Computed values

formula & functional & length of the breaking Si-C bond in the transition state [Å] & magnitude of the imaginary frequency at the transition state in the rigid-slab approximation [1/cm] & Bader charge on the adsorbate in the transition state (net) [e] & ΔZPE‡ (forward) [eV] \\
\hline
the reaction Si(CH3)3(OCH(CH2N(CH3)2)(CH3))* → Si(CH3)2(OCH(CH2N(CH3)2)(CH3))* + CH3* on Cu(111) & rev-vdW-DF2 & 2.27 & 195 & -0.09 & -0.03 \\